Within r2SCAN+rVV10 with HSE06 band edges, a vacant sulfur site in orthorhombic antimony sulfide (Wyckoff position 4c at (0.2, 0.25, 0.31)) (remark: further charges may be stable) is found to have a trap level Et − Ev (+2/0) of 1.15 eV and a trap depth Ec − Et (+2/0) of 0.68 eV.
A complex of magnesium replacing hafnium and indium replacing hafnium in monoclinic hafnia was studied in DFT-r2SCAN (remark: the host may rearrange around In_Hf–Mg_Hf(0)), where its trap level Et − Ev (0/-1) equals 0.36 eV.
the δ-NbNi3 (010) surface (outermost layer half a plane of Ni, subsurface NbNi) was studied in DFT-r2SCAN, where its work function φ equals 4.49 eV.
Within DFT-HSE06, the (1-10) surface of C20H26O16Zn2 in P-1 (ending in O (out of ZnC3HO2) over H, C, O, ZnC3HO (out of ZnC3HO2) and CO, from the bulk band edges) is found to have an ionization potential of 6.53 eV.
the tetragonal Mg2PdIn (100) surface in P4/mmm, #123 (outermost layer half a plane of Mg, subsurface PdIn) was studied in DFT-r2SCAN, where its perpendicular relaxation of the outermost magnesium atoms away from the slab's central plane equals -0.22 Å.
the orthorhombic MoPt3Si4 (100) surface in Pnma, #62 (outermost layer 0.5 Pt (out of MoPt3), subsurface 0.5 Si (out of 2 Si), 1.5 Si (out of 2 Si), MoPt2.5 (out of MoPt3) and 2 Si) was studied in DFT-r2SCAN, where its perpendicular relaxation of the outermost platinum atoms away from the slab's central plane equals -0.29 Å.
The hydrogen interstitial in hexagonal Ba5V3O12F in P63/m, #176 was studied in r2SCAN with HSE06 band edges, where its trap level Et − Ev (+1/-1) equals 3.70 eV and its trap depth Ec − Et (+1/-1) equals 1.99 eV.
As measured, the (100) surface of Mo (Im-3m) has a work function of 4.53 eV (bcc, (100) face, mean of 4 values, photoemission). the molybdenum (100) surface (outermost layer half a plane of Mo, subsurface Mo) was studied in DFT-r2SCAN, where its work function φ equals 3.06 eV.